Calculated properties

HfSiC2 [P3m1]
functional: GGA-PBEsol
directionally averaged long-wavelength refractive index: 3.460